When MgLiCuSnSe4 (I-4) is calculated with PBEsol, the stiffness matrix element C33 is 59.46 GPa, the stiffness matrix element C44 is 20.16 GPa, the highest Γ-point phonon frequency of the simulation cell is 361.7 1/cm, the MgCu2SnSe4–MgLi2SnSe4 mixing energy (I-4 endmembers as reference) is 7.497 meV per atom, the Poisson's ratio from the Hill-averaged bulk and shear moduli is 0.340 and the polycrystalline longitudinal sound velocity is 3.848 km s⁻¹. When Co2PtAl3 (P4/mmm) is calculated with PBEsol, the stiffness matrix element C33 is 258.9 GPa, the stiffness matrix element C44 is 117.6 GPa, the Poisson's ratio from the Hill-averaged bulk and shear moduli is 0.277, the polycrystalline longitudinal sound velocity is 6.151 km s⁻¹, the polycrystalline shear wave velocity is 3.418 km s⁻¹ and the θ_D from elastic constants is 491.2 K. We ran PBEsol on ordered Mg0.5Zn1.5LaAl2 (P-4m2) and found that its stiffness matrix element C33 is 115.0 GPa, its stiffness matrix element C44 is 60.94 GPa, its Poisson's ratio from the Hill-averaged bulk and shear moduli is 0.221, its polycrystalline longitudinal sound velocity is 5.272 km s⁻¹, its polycrystalline shear wave velocity is 3.155 km s⁻¹ and its θ_D from elastic constants is 381.1 K. When SrCaSb (I4/mmm) is calculated with BEEF-vdW, the stiffness matrix element C33 is 75.64 GPa, the stiffness matrix element C44 is 21.96 GPa, the Poisson's ratio from the Hill-averaged bulk and shear moduli is 0.189, the polycrystalline longitudinal sound velocity is 4.019 km s⁻¹, the polycrystalline shear wave velocity is 2.489 km s⁻¹ and the θ_D from elastic constants is 248.7 K. When W4C3 (R3m) is calculated with PBEsol, the stiffness matrix element C33 is 534.0 GPa, the stiffness matrix element C44 is 112.1 GPa, the Poisson's ratio from the Hill-averaged bulk and shear moduli is 0.351, the polycrystalline longitudinal sound velocity is 5.677 km s⁻¹, the polycrystalline shear wave velocity is 2.720 km s⁻¹ and the θ_D from elastic constants is 408.5 K. When HfTi3Ge2 (I4mm) is calculated with PBEsol, the stiffness matrix element C33 is 290.7 GPa, the stiffness matrix element C44 is 81.31 GPa and the Poisson's ratio from the Hill-averaged bulk and shear moduli is 0.300. When HfFeNiSi2 (I-4m2) is calculated with optPBE-vdW, the stiffness matrix element C33 is 303.3 GPa, the stiffness matrix element C44 is 98.80 GPa, the Poisson's ratio from the Hill-averaged bulk and shear moduli is 0.278, the polycrystalline longitudinal sound velocity is 5.988 km s⁻¹, the polycrystalline shear wave velocity is 3.319 km s⁻¹ and the θ_D from elastic constants is 460.3 K. We ran PBEsol on Ta2NbIn (P4/mmm) and found that its stiffness matrix element C33 is 207.9 GPa, its stiffness matrix element C44 is 93.24 GPa, its ħω_p (directional average) is 3.857 eV, its unscreened plasma energy in the basal plane is 4.160 eV, its (ρλ)_avg over directions is 15.44 10⁻¹⁶ Ω m² and its ρλ figure of merit for basal-plane transport is 13.46 10⁻¹⁶ Ω m². When Sc2RuPd (P4/mmm) is calculated with HSE06, the stiffness matrix element C33 is 230.9 GPa, the stiffness matrix element C44 is 54.03 GPa, the Poisson's ratio from the Hill-averaged bulk and shear moduli is 0.292, the polycrystalline longitudinal sound velocity is 5.537 km s⁻¹, the polycrystalline shear wave velocity is 3.001 km s⁻¹ and the θ_D from elastic constants is 387.7 K. When NiCu3Mg2 (P-3m1) is calculated with PBEsol, the stiffness matrix element C33 is 216.1 GPa, the stiffness matrix element C44 is 39.13 GPa, the Poisson's ratio from the Hill-averaged bulk and shear moduli is 0.349, the polycrystalline longitudinal sound velocity is 4.798 km s⁻¹, the polycrystalline shear wave velocity is 2.311 km s⁻¹ and the θ_D from elastic constants is 324.6 K. We ran r2SCAN on NbMo3 (P4/mmm) and found that its stiffness matrix element C33 is 444.7 GPa, its stiffness matrix element C44 is 87.65 GPa, its Poisson's ratio from the Hill-averaged bulk and shear moduli is 0.310, its polycrystalline longitudinal sound velocity is 6.342 km s⁻¹, its polycrystalline shear wave velocity is 3.328 km s⁻¹ and its θ_D from elastic constants is 437.9 K. When BaSr2S3 (P-3m1) is calculated with r2SCAN, the stiffness matrix element C33 is 83.23 GPa, the stiffness matrix element C44 is 39.14 GPa, the Poisson's ratio from the Hill-averaged bulk and shear moduli is 0.238, the polycrystalline longitudinal sound velocity is 4.869 km s⁻¹, the polycrystalline shear wave velocity is 2.854 km s⁻¹ and the θ_D from elastic constants is 305.2 K.